{"formula": "cubic molybdenum", "sg": "Im-3m, cubic", "case": "Ru-F complex (substitutional Ru and off-center substitutional F on two Mo sites), supercell of 108 sites, pair distance 2.66 Å, ideal sites 2.73 Å apart, 1 shared host neighbour, F with 4 neighbouring Mo", "xc": "DFT-r2SCAN", "shortest F-Mo distance [Å]": 2.17, "displacement of F off the lattice site [Å]": 1.06}